r²SCAN+rVV10 gives cubic CdF2 a density of 6.47 g/cm³ and a cohesive energy of 3.56 eV/atom. When it is measured, the density is 6.33 g/cm³ (298 K) and the cohesive energy is 3.32 eV per atom (heats of formation).

r²SCAN+rVV10 gives Sr4Cd2As2Se3 (space group P-3m1, trigonal) a density of 5.16 g/cm³, an energy above competing phases of 1 meV/atom and a cohesive energy of 3.90 eV/atom.